DFT results

| compound | space group | case | method | magnetic moment per atom [μ_B/atom] | experiment |
|---|---|---|---|---|---|
| L12 Ni₃Fe | - | (111) face, 6.0-Å-thick slab | vdW-DF-C09 | 1.21 | - |
| Fe₂CoNi | P4/mmm | - | DFT-PBE | 1.91 | - |
| CoFe | R3̄m | (112̄0) face, 6.4-Å-thick slab | DFT-PBE | 2.20 | - |
| FePdSnPb₃ | C2 | - | DFT-PBEsol | 0.36 | - |
| Fe3Co2Pd | P4/mmm | - | PW91 | 2.06 | - |
| CrF₃ | R3̄c | (101̄0) face, 7.1-Å-thick slab | DFT-PBEsol | 0.75 | - |
| VNbO₄ | I4₁md | - | DFT-HSE06 | 0.33 | - |
| FeCoB2 | Amm2 | - | DFT-r2SCAN | 0.28 | - |
| Na6MnCl8 | Fm-3m | - | DFT-PBE | 0.33 | - |
| CoNiSi₂ | Pmm2 | (110) face, 8.6-Å-thick slab | DFT-PBEsol | 0.00 | - |
| MnFeGaBi | Pmn2₁ | (100) face, 4.1-Å-thick slab | DFT-PBEsol | 1.40 | - |
| NaCoOTe | R3m | - | DFT-PBEsol | 0.48 | - |
| ZnCdNi₄O₈ | F4̄3m | - | DFT-PBE | 0.29 | - |
| Ta₂NbGe₄Si₂ | - | (001)-cut slab, thickness t ≈ 13 Å (ordered-cell indices), V substitution at the outermost Ge sites | DFT-PBEsol | 0.16 | - |
| MnFeP2S6 | C2 | - | rev-vdW-DF2 | 0.78 | - |
| FeAl | Pm-3m | - | DFT-PBEsol | 0.34 | - |
| RuTiO₄ | Cmmm | - | DFT-r2SCAN | 0.33 | - |
| Heusler ZrCo2Sn | Fm-3m | - | DFT-PBEsol | 0.50 | saturation moment per atom 0.378 μB (at 4.2 or 5 K) |
| B2 CoSi | - | - | DFT (LDA) | 0.27 | - |
| MnNiZn₂ | P4/mmm | - | DFT (LDA) | 0.61 | - |
| MnCoGe₂ | C2/m | (100) face, 5.5-Å-thick slab | vdW-DF-cx | 0.88 | - |
| V₂Cl₃Br₃ | - | two-dimensional crystal | HSE03 | 0.50 | - |
| Ti3ZrCrN5 | Cm | - | DFT-PBEsol | 0.16 | - |
| MnCoP | Pnma | (010) face, 6.8-Å-thick slab | DFT-PBEsol | 0.97 | - |